When a 180° domain wall of (010) orientation in Hf0.5Zr0.5O2 in its polar orthorhombic Pca2_1 structure (with the tetragonal pattern reversed and the polar layers in register, which is locally Pbca, cations ordered in planes that alternate along c) is calculated with r²SCAN+rVV10, the mean Hf bond length in the bulk-like region of a domain is 2.144 Å, the mean Zr bond length in the bulk-like region of a domain is 2.159 Å, the average hafnium bond length at the domain wall is 2.142 Å, the average zirconium bond length at the domain wall is 2.158 Å, the average bond distance around Hf in the transition state of domain-wall migration is 2.133 Å and the average bond distance around Zr in the transition state of domain-wall migration is 2.148 Å.